First-principles data

Formula; Case; Method; Remark; ΔE_ads (negative means binding) [eV]
Se(SiMe3)2 adsorbed on α-cristobalite SiO2(101) with 4.9 single silanols per nm²; coverage 0.61 per nm², intact; rev-vdW-DF2//r²SCAN+rVV10; the same calculation in r2SCAN+rVV10 missed its lab check; -0.77
MoO2Cl2 adsorbed on Si(100)-(2×1), with one Cl on each dimer atom; coverage 0.85 per nm², intact; RPA+rSE@PBEsol//r²SCAN+rVV10; "not checked against measurements; at best metastable, as a reacted form is lower in r2SCAN+rVV10"; -0.33
bare m-HfO₂(-111) with adsorbed SO₂; intact molecule, surface coverage 0.76 nm^-2; HSE06-D3//r²SCAN+rVV10; not checked against measurements; -2.57
HNEt2 adsorbed on bare α-Al2O3(0001); coverage 0.73 per nm², intact; ωB97M-V//r²SCAN+rVV10; -; -2.34